Compound; Space group; Case; Theory; Workfunction [eV]
TiCr₂(101) surface; I4/mmm; -; r2SCAN; 3.8
LaPd2Pb; Pmma; (001) surface; r2SCAN; 3.7